DFT results

TaNb$_3$Mo$_2$C$_3$ [P3m1] by GGA-PBE => mean atomic volume 13.6 Å³/atom
Rb$_3$CsCl$_3$I [Pm-3m], +2% axial strain in the [110] direction by GGA-PBE => mean atomic volume 43.9 Å³/atom
SnSi$_7$C$_4$Ge$_4$ [P3m1], at 10 gigapascals by GGA-PBEsol (remark: doubtful: the cells may differ in a second way, such as a distortion that only some of them made, so their differences needn't come from the stated change) => mean atomic volume 13.9 Å³/atom
Ge$_2$ZrSnO$_6$ [I4mm], at 6 gigapascals by GGA-PBEsol => mean atomic volume 12.8 Å³/atom
InSc$_4$Al$_2$N$_7$ [I4mm] by PET-MAD-S 1.6 (machine-learned potential) => mean atomic volume 10.7 Å³/atom
ordered Ge$_{0.5}$Sn$_{0.5}$O [P4/nmm] by rev-vdW-DF2 => mean atomic volume 16.1 Å³/atom
Al$_5$PAs$_3$Sb [R3m] by r²SCAN => mean atomic volume 23.6 Å³/atom
MgSiN$_2$ [R3m], (0001) in-plane biaxial strain of -1.5% by SCAN => mean atomic volume 10.5 Å³/atom